Calculated properties

- ZnTe (F-43m, no. 216), P on the Zn site: HSE06 shortest P–Te bond length, q = +1 2.59 angstrom, P displacement from the ideal lattice site, charge state +1 0.14 angstrom, shortest P–Te bond length, q = 0 2.59 angstrom, P displacement from the ideal lattice site, charge state 0 0.84 angstrom, shortest P–Te bond length, q = -1 2.57 angstrom, P displacement from the ideal lattice site, charge state -1 1.10 angstrom
- trigonal Te, P at an interstitial site: HSE06 shortest P–Te bond length, q = +1 2.44 angstrom, shortest P–Te bond length, q = 0 2.41 angstrom, shortest P–Te bond length, q = -1 2.42 angstrom